DFT results

Within RPBE, the (101) surface plane of LuNiGe (space group Pnma) is found to have a ΔE_CO* (RPBE) of -1.59 eV. Within DFT (r2SCAN), HfTi3O8 (space group P21) is found to have a formation energy from the elements of -3.41 eV/atom. Na₂Lu₄Si₈PN₁₇ (space group Cm) was studied in DFT (r2SCAN), where its calculated electronic band gap equals 2.87 eV. The (10-2) surface of RbLa4InTe4 (space group C2/m) was studied in r2SCAN+rVV10, where its E_vac − E_F equals 3.23 eV. Within derived from the study of a defect (r2SCAN, against HSE06's band edges), and from the study of self-trapping (r2SCAN, with the carrier's self-interaction removed), willemite-type zinc orthogermanate is found to have an energy cost of replacing a hole with a proton of -1.70 eV. PtCuBe₄ (space group F4̄3m) was studied in DFT (r2SCAN), where its average volume per atom equals 9.4 Å³/atom. RhZn₆GaSb₈ (space group P1) was studied in r2SCAN+rVV10, where its calculated density equals 6.73 g/cm^3, its energy relative to the most stable decomposition products equals 142 meV/atom, its cohesive energy of the solid equals 2.61 eV/atom and its density of states at the Fermi level equals 0.17 per eV per atom. Ba₅SiB₂N₆ (space group Imm2) was studied in r2SCAN+rVV10, where its magnetization M equals 0.00 μB per atom. The (213) surface plane of Hf₂NiRuSb₂ (space group I4̄2d) (no spin) was studied in DFT (r2SCAN) (remark: may be polar), where its surface formation energy equals 1.96 J m⁻². Ac3TaO7 (space group Cmcm) was studied in r2SCAN+rVV10, where its average volume per atom equals 16.4 Å³/atom. Within r2SCAN+rVV10, the (0001) surface plane of Er₂RhAs₂ (space group P6₃/mmc) is found to have a surface formation energy of 1.40 J m⁻². SiH (space group P3̄m1) was studied in hybrid DFT (HSE06), where its calculated lowest direct bandgap equals 2.92 eV. The (010) surface plane of AgMg₃PdVO₄(PO₄)₂ (space group C2/c) was studied in r2SCAN+rVV10, where its surface formation energy equals 1.08 J m⁻². Within DFT (r2SCAN), the (102) surface plane of Cu₃Ga₂Al₂ (space group P4/mmm) is found to have a surface formation energy of 1.00 J m⁻². The (0001) surface plane of HfTa₂N₂Se₂ (space group P3̄m1) (slab: large) was studied in RPBE, where its E_ad of O using RPBE equals 3.24 eV. Ti₃Nb₂WO₁₄ (space group C2/m) was studied in hybrid DFT (HSE06), where its calculated electronic band gap equals 2.79 eV. Within DFT (r2SCAN), SrLuCuS₃ (space group Cmcm) is found to have an E_b (hydrogenic donor) of 53.4 meV, an a_B* of a hydrogen-like donor of 9.4 Å and a static dielectric constant for point-charge screening of 14.4. Li₃Zn₄GaAl₂Si₁₀S₁₀ (space group C2/m) was studied in hybrid DFT (HSE06), where its calculated electronic band gap equals 1.18 eV. CaCdTeO5 (space group C2) was studied in hybrid DFT (HSE06), where its calculated electronic band gap equals 3.12 eV. Within DFT (r2SCAN), the (001) surface plane of Hf₂TaO₂N (space group Amm2) is found to have a surface formation energy of 2.04 J m⁻². Within PBE0, NaLiCa₂Lu₂Si₂O₈F₄ (space group I4₁/acd) is found to have a calculated lowest direct bandgap of 7.17 eV, a calculated density of 4.78 g/cm^3 and an energy relative to the most stable decomposition products of 41 meV/atom. lithium metaantimonate (space group Pnna) was studied in hybrid DFT (HSE06), where its calculated lowest direct bandgap equals 4.31 eV. Ge₃I₄Br₂ (space group Fdd2) was studied in evGW0, where its calculated electronic band gap equals 3.23 eV. Within DFT (r2SCAN), the (10-10) surface of Ta4PtZn2 (space group P6/mmm) is found to have a surface formation energy of 2.35 J m⁻².